Y2Si2S7 (space group C2/m)
functional: DFT-PBEsol
calculated smallest direct gap: 1.875 eV

WCo2Pt (space group P4/mmm)
functional: r2SCAN-L
mean Fermi velocity: 2.125 10⁵ m/s

Zr2TiS3Se3 (space group R3), +1% uniaxial strain along [11-20]
functional: r2SCAN0
calculated band gap: 1.90 eV

TiNb4 (space group I4/m), at 1.5 GPa
functional: DFT (r2SCAN)
density of states within about 0.2 eV of the Fermi level: 1.477 states/eV per atom